DFT results

vdW-DF-cx predicts that SrSnZr2O6 (P4/mmm) (remark: doubtful: it includes the strain energy of another functional's geometry) has a formation energy from the elements of -3.0 eV per atom. MACE-MPA-0 (machine-learned potential) predicts that Sn$_3$GeSi$_2$N$_8$ (#6) has a formation energy from the elements of -0.2 eV per atom. GGA-PBEsol predicts that ZrVCSn (#156) has a formation energy from the elements of 0.8 eV per atom. PBE+D3(BJ) gives BiVAs2Br2 (Pmm2) a formation energy from the elements of -0.3 eV per atom. DFT-LDA predicts that Ca$_2$ScTaO$_6$ (#123) has a formation energy from the elements of -3.4 eV per atom. GGA-PBE predicts that TiCo$_2$As$_{12}$ (#15) has a formation energy from the elements of -0.2 eV per atom. DFT-LDA gives LiPt$_2$Ge (#225) a formation energy from the elements of -0.6 eV per atom. r2SCAN meta-GGA predicts that epsilon-TiH$_2$ has a formation energy from the elements of -0.5 eV per atom. In the lab, it shows a formation enthalpy of -144.3 kJ/mol, or -0.4985 eV/atom (298.15 K). MACE-MPA-0 (machine-learned potential) predicts that Ta$_4$RhAl$_{11}$ (#21) has a formation energy from the elements of -0.4 eV per atom. PBE+D3(BJ) predicts that ZrMoS$_4$ (#187) has a formation energy from the elements of -1.1 eV per atom. PET-OMat-S (machine-learned potential) predicts that HgMg2SeTe2 (I-4m2) has a formation energy from the elements of -0.7 eV per atom. TPSS predicts that MgSn$_3$O$_4$ (#99) (remark: doubtful: it includes the strain energy of another functional's geometry) has a formation energy from the elements of -1.6 eV per atom. GGA-PBE predicts that AuCuFe$_2$Sb$_2$ (#115) has a formation energy from the elements of 0.2 eV per atom. GGA-PBEsol predicts that CoAg (P63/mmc) has a formation energy from the elements of 0.5 eV per atom. GGA-PBE predicts that ordered Sc$_{0.5}$Al$_{0.5}$N (#74) (remark: doubtful: it includes the strain energy of another functional's geometry) has a formation energy from the elements of -1.4 eV per atom. GGA-PBEsol predicts that Mo$_3$ZrNb$_2$N$_6$ (#156) has a formation energy from the elements of -0.9 eV per atom.